{"compound": "W2Sc2BC2", "space_group": "P1", "method": "HSE03", "DOS within ~0.4 eV of EF [states/eV per atom]": 0.348}
{"compound": "IrGe4", "space_group": "P3121", "system": "ε_biax = -4.5% in the (0001) plane", "method": "HSE06", "DOS within ~0.4 eV of EF [states/eV per atom]": 0.201, "energy difference ΔE with respect to the unstrained lattice [meV atom⁻¹]": 59.51, "mean biaxial stress (tension positive) [GPa]": -13.03}
{"compound": "Ba4BiO6", "space_group": "R-3c", "system": "+1.2% biaxial strain in the (10-10) plane", "method": "BLYP", "DOS within ~0.4 eV of EF [states/eV per atom]": 0.236}
{"compound": "CoZrSi", "space_group": "Pnma", "system": "ε_biax = +1.2% in the (010) plane", "method": "PBEsol", "DOS within ~0.4 eV of EF [states/eV per atom]": 0.720, "energy difference ΔE with respect to the unstrained lattice [meV atom⁻¹]": 3.840, "mean biaxial stress (tension positive) [GPa]": 3.486}
{"compound": "In2Y7Se3", "space_group": "C2/m", "method": "OFR2", "DOS within ~0.4 eV of EF [states/eV per atom]": 0.839}
{"compound": "MnLiSbO", "space_group": "Pmma", "method": "r2SCAN", "DOS within ~0.4 eV of EF [states/eV per atom]": 0.196, "largest local spin magnetic moment μ_spin [Bohr magnetons]": 3.298}
{"compound": "RhCoTiSi", "space_group": "Cmmm", "system": "ε_biax = +2% in the (001) plane", "method": "PBEsol", "DOS within ~0.4 eV of EF [states/eV per atom]": 0.645, "energy difference ΔE with respect to the unstrained lattice [meV atom⁻¹]": 13.36, "mean biaxial stress (tension positive) [GPa]": 8.587}
{"compound": "MoV2Se6", "space_group": "P-1", "system": "ordered variant in C2/m", "method": "r2SCAN", "DOS within ~0.4 eV of EF [states/eV per atom]": 0.403}
{"compound": "Ir2As5O12", "space_group": "C2/m", "method": "PBEsol", "DOS within ~0.4 eV of EF [states/eV per atom]": 0.368, "spin polarisation in the vicinity of the Fermi level [%]": -1.72, "largest local spin magnetic moment μ_spin [Bohr magnetons]": 0.231}
{"compound": "Cu4BaSe3", "space_group": "Cmcm", "method": "PBEsol", "DOS within ~0.4 eV of EF [states/eV per atom]": 0.090}
{"compound": "ordered Hf0.75Ti0.25Se1.25Te0.75", "space_group": "P3m1", "system": "ε_[1-100] = +0.8%, uniaxial", "method": "rev-vdW-DF2", "remark": "doubtful", "DOS within ~0.4 eV of EF [states/eV per atom]": 0.319}
{"compound": "RhTi", "space_group": "Pmma", "method": "optB88-vdW", "DOS within ~0.4 eV of EF [states/eV per atom]": 1.053}
{"compound": "Sc5Ge3", "space_group": "P63/mcm", "system": "+3% (0001) biaxial strain, out-of-plane dimension fixed", "method": "r²SCAN+SOC", "remark": "doubtful: the average over energy may be far from the value at the Fermi level itself, and can even change the other way", "DOS within ~0.4 eV of EF [states/eV per atom]": 0.647}
{"compound": "4Hb-TaS2", "system": "+1.5% (0001) biaxial strain, out-of-plane dimension fixed", "method": "r²SCAN+rVV10", "DOS within ~0.4 eV of EF [states/eV per atom]": 0.530}
{"compound": "BiY2Se", "space_group": "Fd-3m", "system": "at the lattice parameters of Y2BiTe", "method": "SOGGA", "DOS within ~0.4 eV of EF [states/eV per atom]": 0.453}
{"compound": "Sn3Ge2Si7", "space_group": "Cm", "system": "+1.2% uniaxial strain along [001]", "method": "PBEsol", "DOS within ~0.4 eV of EF [states/eV per atom]": 0.140, "energy difference ΔE with respect to the unstrained lattice [meV atom⁻¹]": 0.757, "uniaxial stress (tension positive) [GPa]": 0.795}